With r2SCAN meta-GGA, we obtain for Si on Al's site next to Zr on Al's site in wurtzite AlN (P63mc) (charge 0, C1 symmetry, atom: the defect's Si, with 4 N as neighbours) an ωE (stiffest axis, all other atoms clamped) of 607 cm-1, an Einstein wavenumber along the intermediate principal axis (all other atoms fixed) of 543 cm-1 and a lowest vibrational wavenumber from the single-atom partial Hessian (all other atoms frozen) of 522 cm-1.
Calculations on a vacancy of Al next to interstitial H in theta-Al2O3 (C2/m) (charge 0, C1 symmetry, atom: the defect's H, with 1 O as neighbours) with r2SCAN meta-GGA yield an ωE (stiffest axis, all other atoms clamped) of 3603 cm-1, an Einstein wavenumber along the intermediate principal axis (all other atoms fixed) of 906 cm-1 and a lowest vibrational wavenumber from the single-atom partial Hessian (all other atoms frozen) of 508 cm-1.
Calculations on a nearest-neighbor F_N–Be_Ga pair in GaN (charge +1, Cs symmetry, atom: the defect's Be, with 3 N as neighbours) with r2SCAN meta-GGA yield an ωE (stiffest axis, all other atoms clamped) of 679 cm-1, an Einstein wavenumber along the intermediate principal axis (all other atoms fixed) of 659 cm-1 and a lowest vibrational wavenumber from the single-atom partial Hessian (all other atoms frozen) of 507 cm-1.
Calculations on a nearest-neighbor Oᵢ–Zr_Hf pair in ferroelectric orthorhombic HfO₂ (charge 0, at a 3-fold site of O, C1 symmetry, atom: the defect's O, with 1 O, 3 Hf and 1 Zr as neighbours) with r2SCAN meta-GGA yield an ωE (stiffest axis, all other atoms clamped) of 764 cm-1, an Einstein wavenumber along the intermediate principal axis (all other atoms fixed) of 509 cm-1 and a lowest vibrational wavenumber from the single-atom partial Hessian (all other atoms frozen) of 302 cm-1.